Simulation summary

| Crystal | System | Functional | Remark | ¹⁷O NMR quadrupolar coupling parameter C_Q [MHz] |
|---|---|---|---|---|
| a-InGaZnO4 cooled at a rate of 3 × 10¹² K/s | O atom (bonded to 1 In, 2 Ga and 1 Zn; 3.93 Å from the defect) at interstitial H (charge -1; as H on metal; nearest metals In at 1.8 Å, Zn at 1.9 Å, Zn at 2.1 Å, Zn at 2.3 Å and In at 3.2 Å) | HSE06 on r²SCAN geometries | such values missed their lab check; a learned potential made the glass; usually not the lowest form at this charge; includes a lasting rearrangement of the glass | -3.43 |